[PBEsol] tetragonal Ba2Ag4InSi3 (space group P-4m2, #115): average DOS within approximately ±0.2 eV of the Fermi level = 0.482 states/eV per atom, polycrystalline shear modulus in the Voigt-Reuss-Hill approximation = 33.08 GPa, VRH-averaged elastic modulus E = 85.77 GPa, elastic constant C11 = 116.7 GPa, elastic constant C12 = 33.64 GPa, elastic constant C13 = 56.61 GPa
[LDA] orthorhombic MoPSb (space group Cmc2_1, #36), -1.6% (100) biaxial strain: average DOS within approximately ±0.2 eV of the Fermi level = 0.249 states/eV per atom